Simulation summary

Experiment gives Si (Fd-3m) a defect level above the valence band of 0.48 eV (for H, acceptor level (0/-), interstitial atomic hydrogen) and a defect level below the conduction band of 0.65 eV (for H, acceptor level, H at bond-centre (0) to tetrahedral interstitial (-), proton-implanted). H in an interstitial position (H(i)) in Si-I (N↑ − N↓ equivalent to 1 μB at q = 0 and 0 μB at q = -1, higher-lying local minimum at q = 0) was studied in HSE06 hybrid DFT (remark: one charge is never the lowest (negative U)), where its (0/-1) level relative to the valence band maximum equals 0.48 eV and its (0/-1) level's depth below the conduction band minimum equals 0.66 eV.
Within HSE06 hybrid DFT, Y-site As (AsY) in monoclinic YAl3N4 [Cm, No. 8] (ordered alloy) (remark: the host's gap may be too narrow) is found to have a (+2/0) level relative to the valence band maximum of 2.78 eV and a (+2/0) level's depth below the conduction band minimum of 0.96 eV.
Y-site Cd (CdY) in bixbyite Y2O3 (substitutional site 8a, coordination number 6 with O ligands, mean bond length at the site 2.28 Å) was studied in DD-RSH-CAM (remark: the carriers may be the host's own; a charge may not be stable; the host's gap may be too wide; this method missed its lab check), where its (-1/-3) level relative to the valence band maximum equals 6.51 eV and its (-1/-3) level's depth below the conduction band minimum equals 0.57 eV.
Within DD-RSH-CAM, N-site Si (SiN) in wurtzite GaN [P63mc, No. 186] (remark: an unsure finite-size correction; this method missed its lab check) is found to have a (+5/+3) level relative to the valence band maximum of 1.13 eV and a (+5/+3) level's depth below the conduction band minimum of 2.51 eV.
Within r2SCAN meta-GGA, an added Ru atom in a-Si:H (H content 10 at.%) (lowest-energy site per supercell, averaged over supercells) (remark: not checked against measurements; a learned potential made the glass; an electronic state is unsure) is found to have a (0/-1) level relative to the valence band maximum of 0.70 eV.
Within dielectric-dependent range-separated hybrid r²SCAN, Na on W's site in free-standing monolayer 2H-WS2 (remark: such values missed their lab check) is found to have a (-1/-2) level relative to the valence band maximum of 2.59 eV, a (-1/-2) level's depth below the conduction band minimum of 0.34 eV and a vacuum-aligned ε(-1/-2) of -3.84 eV.
A substitutional Na atom (NaC) in cubic C [Fd-3m, No. 227] (most stable configuration of each charge state) was studied in r2SCAN meta-GGA (remark: the spin is unsure), where its (0/-1) level relative to the valence band maximum equals 2.80 eV, its pressure coefficient of the (0/-1) transition level relative to the valence band maximum equals 1 meV/GPa and its pressure dependence of the (0/-1) level depth below E_C, d(E_C − E_T)/dP equals 4 meV/GPa.
Within rev-vdW-DF2, Hf adsorbed on free-standing single-layer 2H-MoS2 (remark: the same atoms are lower as another defect; such values missed their lab check) is found to have a (0/-1) level relative to the valence band maximum of 2.01 eV, a (0/-1) level's depth below the conduction band minimum of -0.28 eV and a vacuum-aligned ε(0/-1) of -4.15 eV.
Within r2SCAN meta-GGA, H in an interstitial position (H(i)) in 4H-SiC [P63mc, No. 186] (spin state with total moment 0 μB for defect charge +1 and 1 μB for defect charge 0) (remark: one charge is never the lowest (negative U); this method missed its lab check) is found to have a (+1/0) level relative to the valence band maximum of 1.89 eV and a (+1/0) level's depth below the conduction band minimum of 0.72 eV.
Within r2SCAN meta-GGA, O-site P (PO) in baddeleyite-type HfO2 (3-coordinate O site, mean O–Hf bond length 2.08 Å, spin-only moments 0 μB (charge +3) and 1 μB (charge +2), charge +3 in a higher-lying local minimum) (remark: it has rearranged away from the named sites; one charge is never the lowest (negative U); this method missed its lab check) is found to have a (+3/+2) level relative to the valence band maximum of 2.17 eV and a (+3/+2) level's depth below the conduction band minimum of 2.42 eV.
Within HSE06 hybrid DFT, Si-site Os (OsSi) in beta-Si3N4 (spin state with total moment 0 μB for defect charge 0 and 1 μB for defect charge -1) is found to have a (0/-1) level relative to the valence band maximum of 3.43 eV and a (0/-1) level's depth below the conduction band minimum of 2.34 eV.
Li in an interstitial position (Li(i)) in 2H-WSe2 was studied in DD-RSH-CAM + a hydrogenic model with r²SCAN's band mass (remark: a lower state may be missing; this method missed its lab check), where its (+1/0) level relative to the valence band maximum equals 1.45 eV and its (+1/0) level's depth below the conduction band minimum equals 0.06 eV.
Within G0W0 from r²SCAN + r²SCAN relaxation energies, O-site As (AsO) in triclinic HfZrO4 [P-1, No. 2] (at the 2i position of the ordered alloy, a site surrounded by 1 Hf, 2 Zr and 1 O atoms at 2.20 Å on average) (remark: the host's gap may be too narrow; not converged with the cell's size; not checked against measurements) is found to have a (+3/+1) level relative to the valence band maximum of 2.80 eV and a (+1/-1) level relative to the valence band maximum of 3.60 eV.
O-site N in amorphous Ga-Zn mixed oxide ([Ga]:[Zn] = 1:2) (oxygen position formerly bound to one gallium (1.89 Å) and three zinc atoms (1.96, 2.01, 2.02 Å)) was studied in HSE06 hybrid DFT (remark: a learned potential made the glass; not checked against measurements, and a related check on crystals missed; one site in one model), where its (+1/-1) level relative to the valence band maximum equals 1.95 eV.
Within r²SCAN+rVV10, Co on Pt's site in free-standing monolayer 1T-PtSe2 (remark: such values missed their lab check) is found to have a (0/-1) level relative to the valence band maximum of 0.66 eV, a (0/-1) level's depth below the conduction band minimum of 0.92 eV and a vacuum-aligned ε(0/-1) of -5.29 eV.
Within dielectric-dependent range-separated hybrid r²SCAN, single Te vacancy in a freestanding GaTe monolayer (remark: such values missed their lab check) is found to have a (+2/+1) level relative to the valence band maximum of 0.37 eV, a (+2/+1) level's depth below the conduction band minimum of 2.47 eV, a vacuum-aligned ε(+2/+1) of -5.72 eV, a (+1/0) level relative to the valence band maximum of 0.56 eV, a (+1/0) level's depth below the conduction band minimum of 2.27 eV and a vacuum-aligned ε(+1/0) of -5.52 eV.